| Compound | Space group | Method | Result |
|---|---|---|---|
| Lu2Si2O7 | Fd-3m | DFT-PBEsol | C44 138.6 GPa; Hill-averaged Poisson ratio 0.247; polycrystalline longitudinal sound velocity 7.389 km s⁻¹; transverse elastic wave velocity in the polycrystal 4.282 km s⁻¹; Debye temperature from elastic wave velocities 661.0 K |
| orthorhombic Sn₂PdSr | No. 63 | OFR2 | volume per atom 25.7 Å³ per atom |